DFT results

When YLi5O4 (P2/m) is calculated with DFT-HSE06, the calculated Eg is 5.94 eV.